Task: estimate the ωB97M-V//ωB97X-D3(BJ) result for the reactant complex of the gas-phase protolysis SnCl2 + PH3 → Sn(PH2)Cl + HCl (singlet) (remark: not checked against measurements).
Answer: enthalpy at 298 K relative to the separated reactants -39.4 kJ/mol

Q: What does r2SCAN+rVV10 give for a gain peak (mostly the O-H stretch of hydrogen-bonded OH bonded to Si; the lower in wavenumber of 2 such) in the infrared difference spectrum (after less before, reacting groups only, field normal to the surface, 20 cm-1 line width) of the step O-H* + Hf(NMe2)4 → O-Hf(NMe2)3* + HNMe2 on 4H-SiC(0001), with one OH on each top Si atom (1.0 nm² cell) (remark: not checked against measurements; an idealized termination; the product may have lower forms)?
A: The infrared intensity gained (per cell, as that of one line of the same height) is 640 km/mol.

Q: What does r2SCAN on HSE06 geometries give for Al at the Si position (AlSi) in zircon (ZrSiO4) (charge +1, spin 1, about C2 symmetry, nucleus: O with 1 Al at 1.79 Å and 2 Zr at 2.23 to 2.38 Å, with the most spin, mean of 2 alike) (remark: a lower, rearranged state exists; in a test radical the isotropic part was over 25% off the all-electron value)?
A: The isotropic ¹⁷O hyperfine coupling a is -41.3 MHz and the axial ¹⁷O hyperfine coupling b (A∥ = a + 2b) is -51.5 MHz.

Q: What does r2SCAN molecular dynamics give for the recoil ejection of N from the surface of AlN(0001) with a 75:25 OH/H2O termination of the top Al atoms (kick along the outward normal to the N atom, which has 4 N-Al bonds to the surface and lies 2.87 Å below the highest atom, 1.00 nm² cell at 0 K, one trajectory after a recoil of 16.32 eV)?
A: The magnetic moment within the N's atomic spheres (at 41.99 fs) is 1.62 μB, the magnetic moment within the N's atomic spheres (at 52.49 fs) is 1.70 μB, the magnetic moment within the N's atomic spheres (at 62.86 fs) is 1.78 μB, the magnetic moment within the N's atomic spheres (at 74.76 fs) is 1.87 μB and the magnetic moment within the N's atomic spheres (at 85.64 fs) is 1.88 μB.

Task: estimate the HSE06 on r2SCAN+rVV10 geometries result for rocksalt-structured AlN with 25% of its cation sites taken by Ca and 25% by Ge (stress-free, one quasi-random Al24Ca12Ge12N48 cell) (remark: this method missed its lab check).
Answer: calculated band gap (counting any defect levels) 2.92 eV

Q: What does PBE0-D3(BJ)//ωB97X-D3(BJ) give for the gas-phase dissociation RhCp(CO)(thf) → RhCp(CO) + THF (thf: tetrahydrofuran) (remark: not checked against measurements; a ground state's spin is unsure)?
A: The bond dissociation energy at 0 K is 0.95 eV.

Task: estimate the r2SCAN+rVV10 result for the band of the rock of CH3 bonded to C (mixed with the twist of CH2 bonded to C and Zn; the lower in wavenumber of 2 such; 2 modes per cell) at the reacting site before the step O-H* + O-ZnEt* → (O)2Zn* + C2H6 (earlier: ZnEt2 binds at O-H and loses Et as C2H6) on a-InGaZnO4 (6.9 OH/nm²) (1.2 nm² cell) (remark: such values missed their lab check in r2SCAN+rVV10; one small patch, and a learned potential made the glass).
Answer: harmonic wavenumber (intensity-weighted mean) 957 cm-1 and harmonic wavenumber with D in place of H 704 cm-1

Q: What does RPBE//rev-vdW-DF2 give for SiHCl3* → SiCl3* + H* on F-precovered, Si-terminated NbSi2(10-12) (16.3 F/nm²) (1.53 nm² cell) (remark: the layer has a lower arrangement that the search missed; the barrier may be too high, as the path starts above the reactants' lowest state; the surface itself rearranges; the layer rearranges into a higher form than its reference, and a lower one may exist; may include a further rebuilding of the surface)?
A: The energy of the transition state relative to the gas-phase reactant is 4.90 eV.

Task: estimate the HSE06 ΔSCF on r2SCAN geometries result for a random atom in amorphous indium gallium oxide with an atomic In:Ga ratio of 1:2 (defect-free) (remark: not checked against measurements; a learned potential made the glass).
Answer: core-level In 3d binding-energy shift (relative to its element's mean in the defect-free film, mean over 16 sites) 0.04 eV, core-level In 3d binding-energy shift (relative to its element's mean in the defect-free film, lowest of 16 sites) -0.39 eV, core-level In 3d binding-energy shift (relative to its element's mean in the defect-free film, highest of 16 sites) 0.48 eV, scatter (1σ) of the core-level In 3d binding-energy shift (over 16 sites) 0.27 eV, core-level In 3d binding-energy shift (relative to its element's mean in the defect-free film, mean over the 6 sites where it's bonded to 5 O) 0.15 eV and core-level In 3d binding-energy shift (relative to its element's mean in the defect-free film, mean over the 9 sites where it's bonded to 6 O) -0.01 eV

Task: estimate the PBE0-D3(BJ)/SMD//B3LYP-D4 result for the aqueous-phase reaction in which H2SO5 oxidizes the Ge-H bond of a Ge(SiH3)3-H cluster used to model SiGe (3 further explicit waters, etchant at 1 mol/L, its parts already together, one-step oxidation) (remark: this method missed its lab check).
Answer: Gibbs energy of the reactant complex relative to the separated reactants (25 °C) 37.8 kJ/mol, Gibbs energy of the transition state relative to the separated reactants (Ge-O forms, H-O forms, Ge-H breaks, O-O breaks and 2 H transfers, 25 °C) 92.4 kJ/mol and Gibbs energy of the product complex relative to the separated reactants (25 °C) -359.0 kJ/mol

Task: estimate the DD-r2SCAN result for Sn at the Al position (SnAl) in rhombohedral lanthanum aluminate (in its lowest form at each charge) (remark: rough, as the host's stress is far from linear; not checked against measurements).
Answer: lowest principal value of the elastic dipole (positive if it expands the crystal) (charge +1, Fermi level at the valence band top) 15.7 eV, middle principal value of the elastic dipole (positive if it expands the crystal) (charge +1, Fermi level at the valence band top) 18.1 eV and highest principal value of the elastic dipole (positive if it expands the crystal) (charge +1, Fermi level at the valence band top) 18.1 eV

Task: estimate the TASK on r2SCAN+rVV10 geometries result for a shorted metal-ferroelectric-metal structure of Pca2_1 ZrO2(111) with Ru(0001) as top and bottom electrodes (6 cation planes thick, hcp Ru strained to fit the film, abrupt single-domain model, polarization counted from cubic fluorite, with 1/2 O added for each outermost cation at its top interface, polarized toward the top interface) (remark: the same calculation in HSE06 missed its lab check).
Answer: electron barrier (interface that the polarization points away from) 2.03 eV, electron barrier (interface that the polarization points toward) 2.62 eV, hole barrier (interface that the polarization points away from) 3.08 eV and hole barrier (interface that the polarization points toward) 2.49 eV